Calculated properties

zinc-blende AsGa (F-43m), pair made of a Ga vacancy and Sn on the Ga site, charge -1, spin 1/2, about C1 symmetry, nucleus: As with 3 Ga at 2.42 to 2.45 Å, 3.65 Å from the atom with the most spin; r2SCAN on HSE06 geometries (remark: probably depends on the cell's size; sensitive to the k-mesh; the isotropic part lacks core polarization; in a test radical the isotropic part was over 25% off the all-electron value); isotropic hyperfine coupling to arsenic-75: 120 MHz; ⁷⁵As anisotropic hyperfine constant b (A∥ = a + 2b): 18.9 MHz